First-principles data

compound & space group & case & method & remark & energy relative to the most stable adatom site on the terrace [eV] \\
\hline
Cu (copper) & Fm-3m & solute Ge on the (111) surface, Ge adsorbed at a terrace fcc site, one atom every 7.6 Å along the step direction, unreconstructed stepped (332) surface with 11.7 Å wide terraces separated by close-packed, {111}-microfaceted B steps & GGA-PBEsol & not checked against measurements; on a coarse k-mesh & 0.00 \\